Relaxed structures from a DFT study of these cases:
- MoO2Cl2 adsorbed on a full inhibitor layer of trimethoxy(propyl)silane (bound by Si(nPr)(OMe)3 + H* → SiC5H13O2* + CH4O; 2.0 per nm²) on amorphous WO3 with 4.1 OH per nm² (a model of tungsten's native oxide)
- the reaction O-H* + MoO2Cl2 → O-MoO2Cl* + HCl at a full inhibitor layer of trimethoxy(propyl)silane (bound by Si(nPr)(OMe)3 + H* → SiC5H13O2* + CH4O; 2.0 per nm²) on amorphous WO3 with 4.1 OH per nm² (a model of tungsten's native oxide)
- the reaction O-[C5H13O2Si]* + MoO2Cl2 → O-MoO2Cl* + [C5H13O2Si]Cl at a full inhibitor layer of trimethoxy(propyl)silane (bound by Si(nPr)(OMe)3 + H* → SiC5H13O2* + CH4O; 2.0 per nm²) on amorphous WO3 with 4.1 OH per nm² (a model of tungsten's native oxide)
- MoO2Cl2 adsorbed on a full inhibitor layer of trimethoxy(propyl)silane (bound by Si(nPr)(OMe)3 + H* → SiC5H13O2* + CH4O; 2.0 per nm²), less one molecule per cell, on amorphous WO3 with 4.1 OH per nm² (a model of tungsten's native oxide)
- the reaction O-H* + MoO2Cl2 → O-MoO2Cl* + HCl at a full inhibitor layer of trimethoxy(propyl)silane (bound by Si(nPr)(OMe)3 + H* → SiC5H13O2* + CH4O; 2.0 per nm²), less one molecule per cell, on amorphous WO3 with 4.1 OH per nm² (a model of tungsten's native oxide)
- the reaction O-[C5H13O2Si]* + MoO2Cl2 → O-MoOCl2(O[C5H13O2Si])* at a full inhibitor layer of trimethoxy(propyl)silane (bound by Si(nPr)(OMe)3 + H* → SiC5H13O2* + CH4O; 2.0 per nm²), less one molecule per cell, on amorphous WO3 with 4.1 OH per nm² (a model of tungsten's native oxide)

They can include metastable forms and reference structures, such as a clean host or a free molecule. Learned potentials proposed many of the starting structures, and made any amorphous part.

A slab (C10Cl2H30MoO81Si2W24), relaxed in r2SCAN+rVV10 with the first 41 atoms held:
150
Lattice="13 0 0 -6.5 11.2583 0 0 0 30" pbc="T T F"
O 9.265 6.312 6
O 4.03 7.802 6.834
O 5.083 1.396 6.901
O 6.802 7.093 6.995
W 8.525 6.497 7.505
O 9.619 2.319 7.848
W 5.19 7.299 7.954
O -4.59 11.031 8.09
O 8.461 4.839 8.161
O -3.351 7.589 8.39
W 5.209 1.922 8.495
O -0.436 8.037 8.541
O 4.078 3.421 8.591
O 6.772 2.964 8.651
O 0 2.267 8.779
O 4.562 5.848 8.786
O 1.914 5.646 9.039
W 8.707 3.062 9.056
O 5.324 8.605 9.173
O 6.236 0.538 9.312
O -2.498 9.727 9.434
O 3.776 1.086 9.534
O 7.17 6.813 9.628
W -1.751 8.041 9.59
W 3.143 4.679 9.686
W -3.952 10.958 9.659
O -5.116 9.355 10.006
O -2.032 6.262 10.066
O 8.383 1.628 10.191
O 9.856 3.882 10.182
O 2.038 3.284 10.321
W 0.402 2.379 10.408
O 1.269 0.734 10.642
W 6.707 8.163 10.662
O -0.513 4.042 10.75
W 7.045 0.512 11.014
O 11.819 1.503 11.228
O 2.555 7.682 11.188
O 1.342 10.29 11.179
O 3.686 5.254 11.291
O -0.996 8.367 11.286
O 5.676 9.821 11.301
W -1.932 4.948 11.439
O 5.256 7.297 11.636
O -3.469 10.356 11.743
O 5.396 0.163 11.772
O 9.239 5.706 11.985
O 7.727 7.855 12.207
W 5.113 11.231 12.196
O -0.98 6.089 12.421
W 3.574 7.049 12.376
O 7.252 1.691 12.533
O 3.206 1.624 12.607
O 3.455 10.986 12.703
O 0.581 2.654 12.755
O 10.606 3.726 12.782
W 3.858 0.097 12.953
O -2.674 7.73 13.187
W -0.666 8.211 13.163
W 8.838 6.813 13.346
O 1.048 8.804 13.292
O 2.284 6.095 13.518
O 3.601 8.471 13.566
O 6.102 11.226 13.642
O -1.349 9.705 13.752
O 4.58 5.829 14.054
O 7.237 5.954 14.088
O 5.268 0.998 14.215
O 2.566 3.58 14.287
O 7.944 0.058 14.414
W 6.785 1.914 14.355
W 0.741 3.162 14.418
O 6.136 3.557 14.361
W 2.417 9.839 14.397
O -3.798 10.806 14.441
O 8.68 2.888 14.544
O 9.72 5.469 14.526
O -0.728 4.216 14.617
W 10.239 3.693 14.677
O -0.54 7.192 14.727
O 11.065 1.874 14.775
H -0.756 6.242 14.752
O -4.484 8.131 14.875
W 2.963 5.276 15.082
W 6.017 5.5 15.348
O 3.997 10.539 15.293
O 0.549 1.72 15.446
W 11.876 0.468 15.669
W -4.497 9.714 15.743
O 1.831 9.037 15.812
O 1.32 4.525 15.99
O 4.356 4.637 16.1
H 2.19 7.596 16.099
O 6.829 10.466 16.064
O 6.973 1.69 16.204
O 2.642 6.701 16.165
O 5.814 7.036 16.223
O 10.457 3.847 16.531
H 0.632 5.052 16.468
O 6.997 4.675 16.64
O -3.304 9.921 16.944
H -0.624 10.077 16.999
H 0.027 7.531 17.122
O 11.559 0.882 17.283
O -0.798 5.661 17.263
O 7.765 8.309 17.297
H 6.839 4.006 17.396
Si 7.015 1.491 17.826
H 0.341 2.663 17.798
C -0.594 6.972 17.817
H 9.062 0.189 17.902
Si -1.941 4.614 17.863
H -1.548 7.492 17.923
Cl 4.097 8.719 17.917
H 9.397 1.886 18.067
Mo 6.255 7.958 18.086
C -0.478 10.291 18.06
H 9.338 6.308 18.243
O 5.892 0.431 18.314
H 4.484 3.276 18.327
C 8.71 1.101 18.402
O 6.54 2.958 18.442
H 0.508 9.925 18.369
H -1.254 9.782 18.627
C 0.101 3.049 18.79
H 8.845 4.736 18.806
C 9.695 5.43 18.796
H -0.097 6.905 18.788
O -1.228 3.553 18.853
O 6.371 6.481 18.862
C 5.271 3.21 19.079
H 0.816 3.833 19.054
H 0.181 2.23 19.504
H 5.359 4.159 19.604
H 5.047 2.406 19.777
Cl 6.597 9.401 19.833
C 8.805 0.935 19.926
H 4.095 10.976 19.919
H 10.896 1.442 20.099
C -2.931 5.799 20.24
H -2.064 6.469 20.244
H 8.129 0.136 20.251
C 10.224 0.632 20.386
H 8.446 1.85 20.412
H 8.633 7.4 20.522
H -2.611 4.893 20.762
H 8.044 5.813 21.008
C 8.924 6.459 20.993
H 10.273 0.506 21.47
H -3.797 6.676 22.026

A slab (C10H30O79Si2W24), relaxed in r2SCAN+rVV10 with the first 41 atoms held:
145
Lattice="13 0 0 -6.5 11.2583 0 0 0 30" pbc="T T F"
O 9.265 6.312 6
O 4.03 7.802 6.834
O 5.083 1.396 6.901
O 6.802 7.093 6.995
W 8.525 6.497 7.505
O 9.619 2.319 7.848
W 5.19 7.299 7.954
O -4.59 11.031 8.09
O 8.461 4.839 8.161
O -3.351 7.589 8.39
W 5.209 1.922 8.495
O -0.436 8.037 8.541
O 4.078 3.421 8.591
O 6.772 2.964 8.651
O 0 2.267 8.779
O 4.562 5.848 8.786
O 1.914 5.646 9.039
W 8.707 3.062 9.056
O 5.324 8.605 9.173
O 6.236 0.538 9.312
O -2.498 9.727 9.434
O 3.776 1.086 9.534
O 7.17 6.813 9.628
W -1.751 8.041 9.59
W 3.143 4.679 9.686
W -3.952 10.958 9.659
O -5.116 9.355 10.006
O -2.032 6.262 10.066
O 8.383 1.628 10.191
O 9.856 3.882 10.182
O 2.038 3.284 10.321
W 0.402 2.379 10.408
O 1.269 0.734 10.642
W 6.707 8.163 10.662
O -0.513 4.042 10.75
W 7.045 0.512 11.014
O 11.819 1.503 11.228
O 2.555 7.682 11.188
O 1.342 10.29 11.179
O 3.686 5.254 11.291
O -0.996 8.367 11.286
O 5.678 9.825 11.306
W -1.932 4.946 11.433
O 5.255 7.304 11.638
O 5.387 0.154 11.749
O -3.487 10.368 11.772
O 9.23 5.716 11.964
O 7.728 7.869 12.2
W 5.105 11.232 12.198
O -1.004 6.096 12.431
W 3.57 7.047 12.382
O 3.231 1.668 12.546
O 7.254 1.677 12.521
O 3.449 10.993 12.703
O 0.59 2.645 12.771
O 10.594 3.731 12.778
W 3.881 0.149 12.927
W -0.702 8.198 13.173
W 8.799 6.787 13.329
O -2.71 7.734 13.262
O 1.026 8.779 13.3
O 2.264 6.09 13.514
O 3.595 8.472 13.567
O -1.362 9.703 13.743
O 6.082 11.232 13.656
O 4.556 5.837 14.034
O 7.25 5.901 14.026
O 5.27 0.982 14.194
W 6.778 1.927 14.348
O 6.11 3.531 14.311
O 2.577 3.56 14.307
O 7.932 0.034 14.409
W 0.75 3.132 14.443
W 2.375 9.803 14.4
O 8.67 2.889 14.544
O 9.717 5.468 14.516
O -3.717 10.925 14.503
O -0.735 4.178 14.625
W 10.232 3.697 14.676
H -0.728 6.228 14.748
O -0.559 7.187 14.75
O 11.022 1.87 14.822
O -4.659 8.154 14.878
W 2.964 5.276 15.076
O 3.957 10.525 15.324
O 0.53 1.676 15.448
W 6.008 5.598 15.357
W -4.604 9.78 15.599
W 11.82 0.449 15.684
O 1.797 9.037 15.834
O 1.317 4.502 15.983
O 6.725 10.367 16.032
O 4.365 4.693 16.104
O 5.898 7.143 16.061
H 2.146 7.57 16.094
O 6.931 1.691 16.196
O 2.64 6.704 16.171
O 10.431 3.926 16.532
H 0.597 4.981 16.47
O 6.984 4.733 16.652
H 8.963 6.299 16.742
H -0.747 10.236 16.748
O -3.723 9.658 17.051
O 11.558 0.85 17.314
H 6.812 4.025 17.339
O -0.699 5.577 17.329
H -0.281 7.603 17.307
H -2.917 7.382 17.512
H 9.015 0.295 17.655
Si -2.238 5.055 17.692
C -3.457 6.439 17.656
Si 6.949 1.486 17.817
C -0.62 10.301 17.834
H 9.291 1.969 18.038
C -0.196 6.754 17.987
H 0.333 9.837 18.105
H 4.371 2.938 18.167
H 0.854 6.588 18.23
O 5.832 0.401 18.271
C 8.675 1.104 18.314
H -1.44 9.768 18.312
O 6.443 2.932 18.439
H 7.746 7.197 18.559
C 5.114 3.175 18.928
C 8.595 6.574 18.858
H -0.746 6.96 18.908
H 11.533 2.412 19.061
O -2.239 4.343 19.149
H 8.181 5.596 19.122
H 5.05 4.233 19.178
H -0.27 3.692 19.361
C -1.292 3.361 19.569
C 8.925 0.727 19.779
H 4.934 2.57 19.817
H -3.337 8.186 19.826
H 9.986 0.489 19.897
H 1.879 11.067 20.02
C -3.724 7.193 20.071
H -2.892 6.573 20.412
H 9.002 2.774 20.493
H -1.409 3.226 20.644
C 8.533 1.825 20.761
H 7.453 1.988 20.768
H 8.581 7.303 20.904
H 8.835 1.568 21.778

A slab (C10H30O79Si2W24), relaxed in r2SCAN+rVV10 with the first 41 atoms held:
145
Lattice="13 0 0 -6.5 11.2583 0 0 0 30" pbc="T T F"
O 9.265 6.312 6
O 4.03 7.802 6.834
O 5.083 1.396 6.901
O 6.802 7.093 6.995
W 8.525 6.497 7.505
O 9.619 2.319 7.848
W 5.19 7.299 7.954
O -4.59 11.031 8.09
O 8.461 4.839 8.161
O -3.351 7.589 8.39
W 5.209 1.922 8.495
O -0.436 8.037 8.541
O 4.078 3.421 8.591
O 6.772 2.964 8.651
O 0 2.267 8.779
O 4.562 5.848 8.786
O 1.914 5.646 9.039
W 8.707 3.062 9.056
O 5.324 8.605 9.173
O 6.236 0.538 9.312
O -2.498 9.727 9.434
O 3.776 1.086 9.534
O 7.17 6.813 9.628
W -1.751 8.041 9.59
W 3.143 4.679 9.686
W -3.952 10.958 9.659
O -5.116 9.355 10.006
O -2.032 6.262 10.066
O 8.383 1.628 10.191
O 9.856 3.882 10.182
O 2.038 3.284 10.321
W 0.402 2.379 10.408
O 1.269 0.734 10.642
W 6.707 8.163 10.662
O -0.513 4.042 10.75
W 7.045 0.512 11.014
O 11.819 1.503 11.228
O 2.555 7.682 11.188
O 1.342 10.29 11.179
O 3.686 5.254 11.291
O -0.996 8.367 11.286
O 5.678 9.824 11.307
W -1.932 4.946 11.433
O 5.255 7.304 11.639
O 5.387 0.153 11.748
O -3.486 10.369 11.769
O 9.232 5.717 11.968
O 7.729 7.87 12.199
W 5.103 11.232 12.197
O -1.003 6.096 12.431
W 3.57 7.047 12.382
O 3.232 1.669 12.54
O 7.254 1.676 12.52
O 3.447 10.995 12.702
O 0.585 2.646 12.77
O 10.594 3.735 12.783
W 3.881 0.151 12.923
W -0.702 8.197 13.175
W 8.798 6.787 13.333
O -2.71 7.733 13.264
O 1.026 8.779 13.301
O 2.264 6.092 13.514
O 3.595 8.475 13.567
O -1.362 9.703 13.744
O 6.077 11.237 13.656
O 4.556 5.838 14.035
O 7.245 5.899 14.018
O 5.268 0.979 14.193
W 6.777 1.923 14.345
O 6.108 3.526 14.303
O 2.574 3.563 14.295
O 7.93 0.034 14.406
W 0.748 3.133 14.442
W 2.375 9.803 14.398
O 8.668 2.892 14.543
O 9.711 5.473 14.524
O -3.724 10.928 14.494
O -0.735 4.18 14.632
W 10.228 3.701 14.679
H -0.721 6.227 14.748
O 11.019 1.877 14.832
O -0.56 7.188 14.753
O -4.661 8.153 14.879
W 2.964 5.274 15.076
O 3.955 10.529 15.323
O 0.53 1.676 15.447
W 6.011 5.584 15.353
W -4.606 9.783 15.592
W 11.821 0.452 15.685
O 1.799 9.038 15.834
O 1.325 4.495 15.985
O 6.723 10.366 16.028
O 4.365 4.686 16.102
O 5.908 7.121 16.076
H 2.149 7.572 16.092
O 6.931 1.687 16.193
O 2.64 6.703 16.167
O 10.421 3.934 16.537
H 0.604 4.963 16.485
O 6.996 4.705 16.631
H -0.785 10.223 16.753
H 8.794 6.303 17.04
O -3.718 9.671 17.04
H -2.81 7.326 17.242
O 11.566 0.847 17.317
H 6.841 4.008 17.333
H -0.254 7.563 17.331
O -0.67 5.535 17.357
H 9.012 0.247 17.613
Si -2.227 5.047 17.703
C -3.365 6.503 17.708
Si 6.96 1.464 17.81
C -0.638 10.293 17.836
H 9.307 1.911 18.026
C -0.167 6.714 18.01
H 0.319 9.827 18.09
H 4.416 2.993 18.246
O 5.827 0.396 18.266
C 8.684 1.046 18.288
H 0.884 6.55 18.25
H -1.45 9.766 18.333
O 6.492 2.917 18.445
H 7.095 6.168 18.874
H -0.714 6.921 18.933
C 5.191 3.183 18.989
H -4.227 7.979 19.011
H 11.502 2.389 19.094
C -3.9 6.938 19.084
O -2.24 4.333 19.159
H 5.171 4.233 19.277
H -0.278 3.655 19.357
C -1.302 3.344 19.584
H 8.222 5.019 19.605
C 7.94 6.074 19.56
C 8.936 0.64 19.744
H -3.098 6.917 19.83
H 9.997 0.394 19.854
H 5.021 2.555 19.864
H 1.886 10.979 19.97
H 9.035 2.671 20.501
H 7.606 6.376 20.555
C 8.555 1.721 20.749
H -1.407 3.229 20.662
H 7.476 1.896 20.757
H 8.852 1.441 21.761

A slab (C10ClH29MoO81Si2W24), relaxed in r2SCAN+rVV10 with the first 41 atoms held:
148
Lattice="13 0 0 -6.5 11.2583 0 0 0 30" pbc="T T F"
O 9.265 6.312 6
O 4.03 7.802 6.834
O 5.083 1.396 6.901
O 6.802 7.093 6.995
W 8.525 6.497 7.505
O 9.619 2.319 7.848
W 5.19 7.299 7.954
O -4.59 11.031 8.09
O 8.461 4.839 8.161
O -3.351 7.589 8.39
W 5.209 1.922 8.495
O -0.436 8.037 8.541
O 4.078 3.421 8.591
O 6.772 2.964 8.651
O 0 2.267 8.779
O 4.562 5.848 8.786
O 1.914 5.646 9.039
W 8.707 3.062 9.056
O 5.324 8.605 9.173
O 6.236 0.538 9.312
O -2.498 9.727 9.434
O 3.776 1.086 9.534
O 7.17 6.813 9.628
W -1.751 8.041 9.59
W 3.143 4.679 9.686
W -3.952 10.958 9.659
O -5.116 9.355 10.006
O -2.032 6.262 10.066
O 8.383 1.628 10.191
O 9.856 3.882 10.182
O 2.038 3.284 10.321
W 0.402 2.379 10.408
O 1.269 0.734 10.642
W 6.707 8.163 10.662
O -0.513 4.042 10.75
W 7.045 0.512 11.014
O 11.819 1.503 11.228
O 2.555 7.682 11.188
O 1.342 10.29 11.179
O 3.686 5.254 11.291
O -0.996 8.367 11.286
O 5.673 9.821 11.303
W -1.926 4.956 11.438
O 5.259 7.304 11.643
O -3.47 10.346 11.75
O 5.395 0.183 11.783
O 9.258 5.747 11.981
O 7.74 7.894 12.216
W 5.117 11.237 12.197
O -0.974 6.107 12.412
W 3.558 7.012 12.374
O 7.346 1.615 12.56
O 0.563 2.637 12.707
O 3.461 11.015 12.73
O 3.232 1.563 12.753
O 10.59 3.746 12.78
W 3.878 0.014 12.99
O -2.668 7.771 13.23
W -0.605 8.207 13.166
W 8.85 6.845 13.344
O 1.089 8.824 13.329
O 2.263 6.192 13.539
O 12.625 0.003 13.625
O 3.668 8.47 13.589
O -1.294 9.704 13.753
O 4.575 5.767 13.952
O 7.224 5.92 13.976
O 6.199 3.431 14.209
O 2.524 3.631 14.194
O 5.381 0.91 14.264
W 6.966 1.645 14.407
W 0.776 3.192 14.353
O 8.008 0.059 14.528
O 9.704 5.486 14.521
W 2.58 9.777 14.455
O -3.722 10.671 14.493
O 8.73 2.873 14.608
O -0.699 4.277 14.566
W 10.282 3.732 14.686
H -0.678 6.21 14.718
O -0.516 7.175 14.711
O 11.121 1.927 14.794
W 6.014 5.057 15.001
O -4.526 8.039 14.987
W 2.958 5.377 15.157
O 4.092 10.57 15.316
O 0.618 1.76 15.43
W 11.985 0.547 15.68
W -4.477 9.638 15.82
O 1.979 9.052 15.856
O 4.399 4.542 16.01
O 1.349 4.561 15.98
O 5.744 6.937 15.978
O 6.901 10.537 16.027
O 2.788 6.68 16.245
O 6.937 1.777 16.269
O 10.547 3.968 16.527
O 7.016 4.66 16.489
H 0.654 5.051 16.5
O -3.259 9.774 17.006
H -0.573 10.306 17.016
O -0.644 5.728 17.23
H 0.675 7.303 17.198
O 11.663 0.96 17.294
H 6.813 4.191 17.359
H -1.013 7.759 17.51
O 7.515 8.511 17.455
H 9.124 0.491 17.578
Mo 5.986 7.668 17.562
H 8.719 5.735 17.677
C -0.236 7.023 17.722
H -3.189 7.089 17.698
Si -2.015 4.966 17.774
Si 7.077 1.655 17.907
H 9.449 2.152 17.976
C -0.361 10.428 18.082
H -0.046 2.996 18.232
C -3.391 6.126 18.181
Cl 4.335 9.066 18.208
C 8.839 1.292 18.273
H 0.635 10.027 18.297
H 4.474 3.217 18.4
O 6.039 0.542 18.465
O 6.555 3.11 18.493
H -1.11 9.875 18.646
O 6.139 6.448 18.716
H -0.048 6.98 18.796
C 5.276 3.296 19.136
O -1.659 4.05 19.063
C -0.464 3.282 19.2
H 5.282 4.292 19.57
H 10.23 0.577 19.738
C 9.178 0.878 19.71
H -0.705 2.371 19.747
C 9.312 6.346 19.672
H 0.278 3.858 19.758
H 8.41 6.957 19.752
H 5.14 2.541 19.908
H -2.303 7.985 19.967
H 2.098 11.249 19.986
H 9.077 5.387 20.141
H -1.657 6.404 20.44
C -2.555 7.026 20.427
H 9.513 2.877 20.465
C 8.936 1.987 20.726
H 7.882 2.274 20.764
H -2.835 7.218 21.464
H 9.23 1.673 21.729

A slab (C10H30O79Si2W24), relaxed in r2SCAN+rVV10 with the first 41 atoms held:
145
Lattice="13 0 0 -6.5 11.2583 0 0 0 30" pbc="T T F"
O 9.265 6.312 6
O 4.03 7.802 6.834
O 5.083 1.396 6.901
O 6.802 7.093 6.995
W 8.525 6.497 7.505
O 9.619 2.319 7.848
W 5.19 7.299 7.954
O -4.59 11.031 8.09
O 8.461 4.839 8.161
O -3.351 7.589 8.39
W 5.209 1.922 8.495
O -0.436 8.037 8.541
O 4.078 3.421 8.591
O 6.772 2.964 8.651
O 0 2.267 8.779
O 4.562 5.848 8.786
O 1.914 5.646 9.039
W 8.707 3.062 9.056
O 5.324 8.605 9.173
O 6.236 0.538 9.312
O -2.498 9.727 9.434
O 3.776 1.086 9.534
O 7.17 6.813 9.628
W -1.751 8.041 9.59
W 3.143 4.679 9.686
W -3.952 10.958 9.659
O -5.116 9.355 10.006
O -2.032 6.262 10.066
O 8.383 1.628 10.191
O 9.856 3.882 10.182
O 2.038 3.284 10.321
W 0.402 2.379 10.408
O 1.269 0.734 10.642
W 6.707 8.163 10.662
O -0.513 4.042 10.75
W 7.045 0.512 11.014
O 11.819 1.503 11.228
O 2.555 7.682 11.188
O 1.342 10.29 11.179
O 3.686 5.254 11.291
O -0.996 8.367 11.286
O 5.688 9.823 11.318
W -1.924 4.96 11.438
O 5.264 7.3 11.639
O 5.379 0.188 11.744
O -3.49 10.363 11.775
O 9.254 5.731 11.976
O 7.747 7.873 12.193
W 5.114 11.235 12.206
O -0.993 6.104 12.433
W 3.573 7.047 12.38
O 7.265 1.682 12.516
O 3.216 1.649 12.592
O 3.454 11.004 12.696
O 0.553 2.622 12.8
O 10.622 3.742 12.804
W 3.883 0.126 12.935
W -0.681 8.195 13.189
W 8.795 6.795 13.342
O -2.693 7.718 13.343
O 1.042 8.761 13.291
O 2.277 6.115 13.527
O 3.613 8.483 13.554
O -1.355 9.727 13.68
O 6.07 11.237 13.678
O 4.566 5.841 14.046
O 7.242 5.899 14.011
O 5.286 0.983 14.206
O 2.553 3.599 14.242
W 6.796 1.922 14.334
O 6.118 3.524 14.312
O 7.937 0.021 14.395
W 2.393 9.799 14.4
O 8.681 2.882 14.531
W 0.742 3.112 14.466
O 9.691 5.462 14.525
O -3.702 10.893 14.526
W 10.228 3.713 14.682
O -0.726 4.143 14.708
O -0.503 7.286 14.793
O 11.013 1.871 14.87
O 8.292 8.153 14.871
W 2.968 5.27 15.076
H -1.141 6.774 15.341
O 3.962 10.512 15.324
W 6.019 5.576 15.361
O 0.532 1.657 15.488
W -4.617 9.763 15.618
W 11.806 0.453 15.718
O 1.803 9.017 15.819
O 1.421 4.39 16.06
O 4.374 4.68 16.102
O 5.927 7.107 16.094
H 2.112 7.539 16.089
O 6.724 10.376 16.07
H 3.813 1.71 16.196
O 6.985 1.686 16.192
O 2.601 6.673 16.189
O 10.365 3.965 16.559
O 7.011 4.694 16.642
H 0.792 4.777 16.709
O -1.822 6.456 16.915
H -1.471 8.47 17.148
O -3.734 9.593 17.065
H 6.924 3.908 17.237
O 11.491 0.833 17.347
C 3.814 1.629 17.286
H 2.899 1.131 17.611
Si -1.979 4.993 17.646
H -0.121 7.414 17.644
C -1.205 7.538 17.643
H 1.084 10.418 17.605
O 4.915 0.842 17.734
Si 6.476 1.282 17.682
H 3.846 2.638 17.706
O -0.422 4.56 17.963
O 6.666 2.756 18.425
H 8.106 5.689 18.405
C 0.981 11.174 18.393
H 0.944 3.134 18.507
H 8.498 0.289 18.568
H -0.741 2.613 18.666
H -3.848 7.038 18.743
H -1.574 7.57 18.671
C -0.057 3.453 18.798
C 8.831 6.066 19.13
C 10.029 5.105 19.203
H 1.423 8.62 19.365
H -0.592 10.151 19.449
H 9.689 4.102 19.487
H 5.814 4.169 19.64
C 6.074 3.11 19.672
C 0.418 10.517 19.658
H -0.044 3.768 19.843
H 5.171 2.523 19.86
H -2.29 5.425 20.003
C 1.297 9.373 20.147
H 7.289 6.907 20.409
H 2.294 9.732 20.411
H 6.809 0.001 20.456
H 6.785 2.941 20.484
C 8.165 6.259 20.486
H 7.843 5.302 20.905
H 0.871 8.883 21.025
H 8.856 6.713 21.2

A slab (C10Cl2H30MoO81Si2W24), relaxed in r2SCAN+rVV10 with the first 41 atoms held:
150
Lattice="13 0 0 -6.5 11.2583 0 0 0 30" pbc="T T F"
O 9.265 6.312 6
O 4.03 7.802 6.834
O 5.083 1.396 6.901
O 6.802 7.093 6.995
W 8.525 6.497 7.505
O 9.619 2.319 7.848
W 5.19 7.299 7.954
O -4.59 11.031 8.09
O 8.461 4.839 8.161
O -3.351 7.589 8.39
W 5.209 1.922 8.495
O -0.436 8.037 8.541
O 4.078 3.421 8.591
O 6.772 2.964 8.651
O 0 2.267 8.779
O 4.562 5.848 8.786
O 1.914 5.646 9.039
W 8.707 3.062 9.056
O 5.324 8.605 9.173
O 6.236 0.538 9.312
O -2.498 9.727 9.434
O 3.776 1.086 9.534
O 7.17 6.813 9.628
W -1.751 8.041 9.59
W 3.143 4.679 9.686
W -3.952 10.958 9.659
O -5.116 9.355 10.006
O -2.032 6.262 10.066
O 8.383 1.628 10.191
O 9.856 3.882 10.182
O 2.038 3.284 10.321
W 0.402 2.379 10.408
O 1.269 0.734 10.642
W 6.707 8.163 10.662
O -0.513 4.042 10.75
W 7.045 0.512 11.014
O 11.819 1.503 11.228
O 2.555 7.682 11.188
O 1.342 10.29 11.179
O 3.686 5.254 11.291
O -0.996 8.367 11.286
O 5.687 9.851 11.289
W -1.936 4.937 11.433
O 5.27 7.309 11.634
O 5.394 0.151 11.761
O -3.477 10.367 11.785
O 9.234 5.741 12.013
O 7.744 7.881 12.201
W 5.126 11.234 12.214
O -1.015 6.106 12.423
W 3.573 7.043 12.379
O 7.258 1.696 12.504
O 3.24 1.657 12.57
O 3.467 10.965 12.677
O 0.607 2.651 12.756
O 10.594 3.732 12.756
W 3.887 0.138 12.952
W -0.716 8.162 13.172
O 1.029 8.761 13.268
W 8.768 6.812 13.359
O -2.706 7.715 13.369
O 2.295 6.096 13.505
O 3.613 8.474 13.554
O 6.11 11.132 13.686
O -1.349 9.681 13.752
O 4.605 5.835 14.053
O 7.28 5.892 14.074
O 5.294 0.988 14.192
O 7.937 0.032 14.35
W 6.807 1.935 14.338
O 6.13 3.537 14.329
O 2.587 3.581 14.294
W 2.328 9.772 14.337
W 0.755 3.166 14.42
O 11.069 1.799 14.538
O 8.696 2.884 14.55
O -3.726 10.939 14.531
O -0.713 4.231 14.572
O 9.726 5.457 14.601
W 10.247 3.728 14.679
H -0.635 6.175 14.725
O -0.468 7.137 14.715
O 8.224 8.241 14.836
W 3.01 5.283 15.079
O 3.947 10.524 15.286
O 0.498 1.7 15.393
W 6.034 5.564 15.418
W 11.745 0.482 15.576
W -4.709 9.844 15.606
O 1.789 9.043 15.8
O 1.363 4.566 15.969
O 4.385 4.672 16.131
O 5.919 7.105 16.125
H 2.171 7.561 16.114
O 6.639 10.486 16.128
H 3.645 1.686 16.249
O 6.967 1.661 16.181
O 2.724 6.734 16.151
H -1.629 8.614 16.442
O 10.648 3.574 16.459
O 7.005 4.691 16.704
H 0.854 5.05 16.664
O 11.237 1.149 17.138
O -3.855 9.649 17.055
C 3.728 1.528 17.328
H 6.873 3.916 17.324
H -0.162 8.22 17.343
C -1.253 8.256 17.396
O 4.87 0.725 17.63
O -1.798 6.946 17.629
H 2.844 1.005 17.692
Si 6.401 1.262 17.66
H 0.839 10.333 17.747
H 3.786 2.504 17.818
O 0.465 5.817 18.203
H -1.575 8.949 18.176
H 8.497 0.258 18.296
Cl 0.353 2.728 18.253
Mo 10.914 2.88 18.29
O 6.426 2.765 18.353
C 0.952 11.206 18.401
O 9.273 2.576 18.487
H 2.321 4.989 18.499
O -1.922 4.626 18.843
Si -1.065 6.051 18.762
C 1.612 5.613 19.041
H 2.074 6.577 19.262
H 1.528 8.828 19.642
C 6.124 3.058 19.714
H 5.729 4.073 19.762
H -0.371 10.477 19.948
C 0.671 10.802 19.851
H 1.342 5.103 19.967
H 5.373 2.365 20.104
H -2.885 7.948 20.094
Cl 11.209 1.701 20.292
H 7.031 2.993 20.318
C 1.611 9.692 20.307
H 2.649 10.031 20.274
C -1.086 6.798 20.45
H 7.29 0.407 20.512
H -0.389 7.645 20.453
H -3.168 6.421 20.893
C -2.487 7.276 20.861
H -0.698 6.087 21.188
H 1.393 9.363 21.326
C -2.481 7.983 22.209
H -1.824 8.857 22.185
H -3.48 8.324 22.486
H -2.12 7.319 22.998
